clean AlN(10-10) slab, surface Al atom (bonded to 3 N, and to Co of the adsorbate; 0.1 Å above the adsorbate-free surface's top heavy atom) beside reacted dicobalt hexacarbonyl tert-butylacetylene (rearranged), at a coverage of 0.59/nm² / r2SCAN+rVV10 (remark: other products may be lower) / shortest bond length Al-N: 1.85 Å / longest bond length Al-N: 1.98 Å / bond length Al-Co (to the adsorbate): 2.44 Å